DFT results

Sc2Bi2Se4TeS in C2/m
functional: HSE06
remark: doubtful: it includes the strain energy of another functional's geometry
Bi4Se4TeS–Sc4Se4TeS mixing energy (C2/m endmembers as reference): 25.23 meV atom⁻¹